DFT results

1. Si covered by amorphous Pr₀.₆Ga₀.₄O₁.₅: DFT-r2SCAN (remark: a learned potential made the glass; this method failed its lab check) insulator density 5.994 g/cm³, insulator's optical permittivity 3.855
2. 4H-SiC covered by amorphous Ta₀.₇Si₀.₃O₁.₇₁N₀.₄₃: DFT-r2SCAN (remark: a learned potential made the glass) insulator density 6.094 g/cm³, insulator's optical permittivity 3.950
3. amorphous Si0.8Mg0.2O1.8 on SiGe: DFT-r2SCAN (remark: a learned potential made the glass; this method failed its lab check) insulator density 2.245 g/cm³, insulator's optical permittivity 2.160
4. Si covered by amorphous La₀.₈Si₀.₂O₀.₉₇N₀.₄₂: DFT-r2SCAN (remark: a learned potential made the glass; this method failed its lab check) insulator density 5.677 g/cm³, insulator's optical permittivity 4.624
5. GaN covered by amorphous Zr₀.₈Ba₀.₂O₁.₈: DFT-r2SCAN (remark: a learned potential made the glass) insulator density 5.037 g/cm³, insulator's optical permittivity 3.945
6. 4H-SiC covered by amorphous Si₀.₈Be₀.₂O₁.₈: DFT-r2SCAN (remark: a learned potential made the glass) insulator density 2.295 g/cm³, insulator's optical permittivity 2.217
7. amorphous Al0.6Ti0.4O1.7 on 4H-SiC: DFT-r2SCAN (remark: a learned potential made the glass) insulator density 3.096 g/cm³, insulator's optical permittivity 3.406
8. GaN covered by amorphous Ga₀.₇Al₀.₃O₀.₉₁N₀.₃₉: DFT-r2SCAN (remark: a learned potential made the glass) insulator density 4.354 g/cm³, insulator's optical permittivity 3.666
9. Si covered by amorphous GeO₂: DFT-r2SCAN (remark: a learned potential made the glass; this method failed its lab check) insulator density 3.559 g/cm³, insulator's optical permittivity 2.553
10. Si covered by amorphous Al₀.₅Si₀.₅N₁.₁₇: DFT-r2SCAN (remark: a learned potential made the glass; this method failed its lab check) insulator density 2.800 g/cm³, insulator's optical permittivity 3.955
11. amorphous Si0.7Hf0.3O2 on SiGe: DFT-r2SCAN (remark: a learned potential made the glass; this method failed its lab check) insulator density 3.711 g/cm³, insulator's optical permittivity 2.463
12. amorphous Y0.8Nb0.2O1.7 on GaN: DFT-r2SCAN (remark: a learned potential made the glass) insulator density 4.928 g/cm³, insulator's optical permittivity 3.976
13. GaN covered by amorphous Si₀.₉Be₀.₁O₁.₁₆N₀.₅: DFT-r2SCAN (remark: a learned potential made the glass) insulator density 2.418 g/cm³, insulator's optical permittivity 2.617
14. Si covered by amorphous La₀.₇Si₀.₃O₁.₆₅: DFT-r2SCAN (remark: a learned potential made the glass; this method failed its lab check) insulator density 5.313 g/cm³, insulator's optical permittivity 3.626
15. GaN covered by amorphous B₀.₇Mg₀.₃O₁.₃₅: DFT-r2SCAN (remark: a learned potential made the glass) insulator density 1.971 g/cm³, insulator's optical permittivity 2.144
16. GaN covered by amorphous Ga₀.₆Si₀.₄O₁.₇: DFT-r2SCAN (remark: a learned potential made the glass) insulator density 3.469 g/cm³, insulator's optical permittivity 2.606
17. Si covered by amorphous Si₀.₈Al₀.₂O₁.₆₃N₀.₁₈: DFT-r2SCAN (remark: a learned potential made the glass; this method failed its lab check) insulator density 2.386 g/cm³, insulator's optical permittivity 2.345
18. amorphous Sm0.8Sc0.2O1.5 on 4H-SiC: DFT-r2SCAN (remark: a learned potential made the glass) insulator density 6.464 g/cm³, insulator's optical permittivity 3.983
19. amorphous B0.9Zn0.1O1.45 on Si: DFT-r2SCAN (remark: a learned potential made the glass; this method failed its lab check) insulator density 1.905 g/cm³, insulator's optical permittivity 2.090
20. InGaP₂ covered by amorphous Mg₀.₆Al₀.₄O₁.₂: DFT-r2SCAN (remark: a learned potential made the glass; this method failed its lab check) insulator density 2.823 g/cm³, insulator's optical permittivity 2.707
21. amorphous Al0.5Ti0.5O1.5N0.17 on monolayer MoS2: DFT-r2SCAN (remark: a learned potential made the glass; this method failed its lab check) insulator density 3.185 g/cm³, insulator's optical permittivity 3.924
22. Si covered by amorphous Hf₀.₁Zr₀.₉O₂: DFT-r2SCAN (remark: a learned potential made the glass; this method failed its lab check) insulator density 5.627 g/cm³, insulator's optical permittivity 4.476
23. SiGe₃ covered by amorphous Sc₀.₆Si₀.₄O₁.₀₃N₀.₄₄: DFT-r2SCAN (remark: a learned potential made the glass; this method failed its lab check) insulator density 3.230 g/cm³, insulator's optical permittivity 3.908
24. amorphous Ta0.9Be0.1O1.43N0.61 on 4H-SiC: DFT-r2SCAN (remark: a learned potential made the glass) insulator density 7.499 g/cm³, insulator's optical permittivity 4.977
25. 1L MoTe₂ covered by amorphous B₀.₈Hf₀.₂O₁.₆: DFT-r2SCAN (remark: a learned potential made the glass; this method failed its lab check) insulator density 3.179 g/cm³, insulator's optical permittivity 2.366
26. GaN covered by amorphous Zr₀.₈Al₀.₂O₁.₃₈N₀.₃₅: DFT-r2SCAN (remark: a learned potential made the glass) insulator density 4.844 g/cm³, insulator's optical permittivity 4.697
27. GaN covered by amorphous La₀.₇Ta₀.₃O₁.₈: DFT-r2SCAN (remark: a learned potential made the glass) insulator density 6.672 g/cm³, insulator's optical permittivity 4.055
28. 4H-SiC covered by amorphous Zr₀.₆Sc₀.₄O₁.₈: DFT-r2SCAN (remark: a learned potential made the glass) insulator density 4.486 g/cm³, insulator's optical permittivity 4.206
29. 1L MoSe₂ covered by amorphous Si₀.₆Y₀.₄O₁.₈: DFT-r2SCAN (remark: a learned potential made the glass; this method failed its lab check) insulator density 3.371 g/cm³, insulator's optical permittivity 2.728
30. SiGe covered by amorphous ZrN₀.₃₆O₁.₄₅: DFT-r2SCAN (remark: a learned potential made the glass; this method failed its lab check) insulator density 5.311 g/cm³, insulator's optical permittivity 5.245
31. GaN covered by amorphous GaTaO₄: DFT-r2SCAN (remark: a learned potential made the glass) insulator density 5.923 g/cm³, insulator's optical permittivity 3.495
32. Si covered by amorphous Ga₀.₆Zn₀.₄O₁.₃: DFT-r2SCAN (remark: a learned potential made the glass; this method failed its lab check) insulator density 5.067 g/cm³, insulator's optical permittivity 3.596